{"compound": "Au3YO6", "space_group": "P2_1/c", "method": "r2SCAN", "density [g cm⁻³]": 9.83, "formation energy with respect to competing phases [meV atom⁻¹]": -71, "cohesive energy [eV atom⁻¹]": 4.33}
{"compound": "Ba2CuInS4", "space_group": "P21/m", "method": "r2SCAN", "density [g cm⁻³]": 4.44, "formation energy with respect to competing phases [meV atom⁻¹]": 56, "cohesive energy [eV atom⁻¹]": 4.27}
{"compound": "Ta4NiN3", "space_group": "P6_3/mmc", "method": "r2SCAN", "density [g cm⁻³]": 14.54, "formation energy with respect to competing phases [meV atom⁻¹]": 275, "cohesive energy [eV atom⁻¹]": 7.20, "density of states at the Fermi level [per eV per atom]": 0.62}
{"compound": "In2SiSe5", "space_group": "P2_1/c", "method": "r²SCAN+rVV10", "density [g cm⁻³]": 4.72, "cohesive energy [eV atom⁻¹]": 3.51}